| Compound | Symmetry | Functional | Remark | Electron effective mass [m_e] |
|---|---|---|---|---|
| SiCO4 | P1 | DFT-LDA | - | 0.62 |
| Cs2NaAlBrF5 | I4mm | DFT-LDA | - | 0.59 |
| Cd6TeS5 | Cm | rVV10 | - | 0.08 |
| Sc2Te2Se | Cc | AM05 | - | 0.75 |
| NaAg2InCl6 | R3 | DFT (PBEsol) | - | 0.37 |
| Sr3SSe2 | Immm | PBEsol+D3(BJ) | doubtful | 0.35 |
| RbKZn2Sb2 | P-3m1 | DFT (PBEsol) | - | 0.05 |
| Al3GaO4 | P1 | vdW-DF2 | - | 0.36 |
| As2OS2 | P1 | r2SCAN+D4 | - | 0.32 |
| CsH2I | Pmmn | PBEsol+D3 | - | 1.07 |
| MgCd2BeTe4 | Pm | DFT (PBEsol) | - | 0.12 |
| AgAlGeSe2S2 | C2 | DFT (PBEsol) | - | 0.22 |